Calculations on N(CH₃)₂/Mo(321) (1.11 nm² surface supercell) with r²SCAN+rVV10//rev-vdW-DF2 (remark: a forced packing, past saturation) yield a mean energy of formation per adspecies at a surface density of 7.2 nm⁻², relative to CH₄(g), NH₃(g) and H₂(g) of 1.62 eV and a mean energy of formation per adspecies at a surface density of 8.1 nm⁻², relative to CH₄(g), NH₃(g) and H₂(g) of 2.16 eV.